DFT results

| Formula | Space group | Case | Theory | Volume [Å³ per atom] |
|---|---|---|---|---|
| hexagonal Nb₄GaC₂P | P6̄m2, No. 187 | at p = 1.5 GPa | MACE-MPA-0 (machine-learned potential) | 14 |